Calculated properties

Task: estimate the r2SCAN+DMFT at 600 K, paramagnetic, with an assumed rate for phonons result for BiNi2O4 in Fd-3m.
Answer: electrical resistivity at 600 K from dynamical mean-field theory 287 μΩ·cm and DFT+DMFT thermopower S(600 K) 24 μV/K

Task: estimate the r2SCAN+DMFT at 600 K with a fixed double counting, paramagnetic, with an assumed rate for phonons result for FeMnN₂ in P-4m2 (double counting: fixed, bands: r2scan, kelvin: 600) (remark: with mostly assumed scattering).
Answer: electrical resistivity at 600 K from dynamical mean-field theory 88 μΩ·cm

Task: estimate the r2SCAN+DMFT at 600 K with a fixed double counting, paramagnetic, with an assumed rate for phonons result for Ga₈Fe₁₇V₇ in I4mm (double counting: fixed, bands: r2scan, kelvin: 600).
Answer: electrical resistivity at 600 K from dynamical mean-field theory 838 μΩ·cm

Task: estimate the r2SCAN+DMFT at 600 K, paramagnetic, with an assumed rate for phonons result for PdNi₂AgO₄ in C2/m (double counting: following, bands: r2scan, kelvin: 600).
Answer: electrical resistivity at 600 K from dynamical mean-field theory 123 μΩ·cm

Task: estimate the r2SCAN+DMFT at 600 K with a fixed double counting, paramagnetic, with an assumed rate for phonons result for MnNi8 in I4/mmm (double counting: fixed, bands: r2scan, kelvin: 600).
Answer: electrical resistivity at 600 K from dynamical mean-field theory 35 μΩ·cm

Task: estimate the r2SCAN+DMFT at 600 K with a fixed double counting, paramagnetic, with an assumed rate for phonons result for Sn₃InMn₈S₁₆ in Pmmm (double counting: fixed, bands: r2scan, kelvin: 600).
Answer: electrical resistivity at 600 K from dynamical mean-field theory 768 μΩ·cm and DMFT thermopower in the paramagnetic state at 600 K 41 μV/K

Task: estimate the r2SCAN+DMFT at 600 K with a fixed double counting, paramagnetic, with an assumed rate for phonons result for BiMn₃ in Cmcm (double counting: fixed, bands: r2scan, kelvin: 600).
Answer: electrical resistivity at 600 K from dynamical mean-field theory 200 μΩ·cm and DMFT thermopower in the paramagnetic state at 600 K 0.0 μV/K

Q: What does r2SCAN+DMFT at 600 K with a fixed double counting, paramagnetic, with an assumed rate for phonons give for Ru2MnGe in Fm-3m (double counting: fixed, bands: r2scan, kelvin: 600)?
A: The electrical resistivity at 600 K from dynamical mean-field theory is 148 μΩ·cm and the DFT+DMFT thermopower S(600 K) is -14 μV/K.

Task: estimate the r2SCAN+DMFT at 600 K with a fixed double counting, paramagnetic, with an assumed rate for phonons result for Co₂MnScSi₂ in P2₁/m (double counting: fixed, bands: r2scan, kelvin: 600).
Answer: electrical resistivity at 600 K from dynamical mean-field theory 232 μΩ·cm and DFT+DMFT thermopower S(600 K) -18 μV/K

Task: estimate the r2SCAN+DMFT at 600 K, paramagnetic, with an assumed rate for phonons result for 6H-barium ruthenate in P6₃/mmc.
Answer: electrical resistivity at 600 K from dynamical mean-field theory 281 μΩ·cm and DFT+DMFT thermopower S(600 K) 22 μV/K

Q: What does r2SCAN+DMFT at 600 K with a fixed double counting, paramagnetic, with an assumed rate for phonons give for Co₂₀V₃B₆ in Fm-3m (double counting: fixed, bands: r2scan, kelvin: 600)?
A: The electrical resistivity at 600 K from dynamical mean-field theory is 94 μΩ·cm.

Q: What does r2SCAN+DMFT at 600 K with a fixed double counting, paramagnetic, with an assumed rate for phonons give for Al₂Cr₃Ge₄ in I4/mmm?
A: The electrical resistivity at 600 K from dynamical mean-field theory is 93 μΩ·cm and the DFT+DMFT thermopower S(600 K) is 3 μV/K.

Task: estimate the r2SCAN+DMFT at 600 K with a fixed double counting, paramagnetic, with an assumed rate for phonons result for Tb5Fe12Sb7 in P4/mmm (double counting: fixed, bands: r2scan, kelvin: 600).
Answer: electrical resistivity at 600 K from dynamical mean-field theory 242 μΩ·cm and DMFT thermopower in the paramagnetic state at 600 K -9 μV/K

Task: estimate the r2SCAN+DMFT at 600 K with a fixed double counting, paramagnetic, with an assumed rate for phonons result for FeMn₃Si₄ in R3 (double counting: fixed, bands: r2scan, kelvin: 600).
Answer: electrical resistivity at 600 K from dynamical mean-field theory 184 μΩ·cm

Q: What does r2SCAN+DMFT at 600 K with a fixed double counting, paramagnetic, with an assumed rate for phonons give for Ni₈Fe in I4/mmm (double counting: fixed, bands: r2scan, kelvin: 600)?
A: The electrical resistivity at 600 K from dynamical mean-field theory is 45 μΩ·cm and the DFT+DMFT thermopower S(600 K) is 22 μV/K.

Task: estimate the r2SCAN+DMFT at 600 K with a fixed double counting, paramagnetic, with an assumed rate for phonons result for Fe3Co in P4/mmm.
Answer: electrical resistivity at 600 K from dynamical mean-field theory 69 μΩ·cm and DMFT thermopower in the paramagnetic state at 600 K -1 μV/K

Q: What does r2SCAN+DMFT at 600 K with a fixed double counting, paramagnetic, with an assumed rate for phonons give for Fe₁₄MnTi₆Si₇ in R-3 (double counting: fixed, bands: r2scan, kelvin: 600)?
A: The electrical resistivity at 600 K from dynamical mean-field theory is 1034 μΩ·cm.

Task: estimate the r2SCAN+DMFT at 600 K, paramagnetic, with an assumed rate for phonons result for Ni12O13 in R-3 (double counting: following, bands: r2scan, kelvin: 600).
Answer: electrical resistivity at 600 K from dynamical mean-field theory 366 μΩ·cm and DFT+DMFT thermopower S(600 K) 55 μV/K

Q: What does r2SCAN+DMFT at 600 K with a fixed double counting, paramagnetic, with an assumed rate for phonons give for Mn4Al3Si5 in P4mm (double counting: fixed, bands: r2scan, kelvin: 600) (remark: with mostly assumed scattering)?
A: The electrical resistivity at 600 K from dynamical mean-field theory is 278 μΩ·cm.

Task: estimate the r2SCAN+DMFT at 600 K, paramagnetic, with an assumed rate for phonons result for Sr₆La₃Ga₂GeV₆O₂₇ in P-31m (double counting: following, bands: r2scan, kelvin: 600).
Answer: electrical resistivity at 600 K from dynamical mean-field theory 418 μΩ·cm

Task: estimate the r2SCAN+DMFT at 600 K with a fixed double counting, paramagnetic, with an assumed rate for phonons result for Al₃Ru₆Fe₂Li in Immm (double counting: fixed, bands: r2scan, kelvin: 600) (remark: with mostly assumed scattering).
Answer: electrical resistivity at 600 K from dynamical mean-field theory 57 μΩ·cm and DFT+DMFT thermopower S(600 K) 28 μV/K

Q: What does r2SCAN+DMFT at 600 K with a fixed double counting, paramagnetic, with an assumed rate for phonons give for SnCoSc in P-62m (double counting: fixed, bands: r2scan, kelvin: 600) (remark: with mostly assumed scattering)?
A: The electrical resistivity at 600 K from dynamical mean-field theory is 85 μΩ·cm and the DFT+DMFT thermopower S(600 K) is -26 μV/K.

Task: estimate the r2SCAN+DMFT at 600 K, paramagnetic, with an assumed rate for phonons result for CaLa3Rh4O14 in R-3m (double counting: following, bands: r2scan, kelvin: 600).
Answer: electrical resistivity at 600 K from dynamical mean-field theory 382 μΩ·cm

Task: estimate the r2SCAN+DMFT at 600 K with a fixed double counting, paramagnetic, with an assumed rate for phonons result for Heusler MnFe₂Si.
Answer: electrical resistivity at 600 K from dynamical mean-field theory 193 μΩ·cm and DMFT thermopower in the paramagnetic state at 600 K -30 μV/K